ordered Ga0.75Al0.25As (space group Pmm2, #25) | PET-MAD-S 1.6 (machine-learned potential) | average κ_L at 300 K 31.84 W m⁻¹ K⁻¹ | orientation-averaged phonon thermal conductivity at 300 K for isotopically pure material 32.38 W m⁻¹ K⁻¹
diniobium carbide (space group P-3m1, #164), +2.4% biaxial strain in the (10-10) plane | HISS | V/N 14.2 Å^3/atom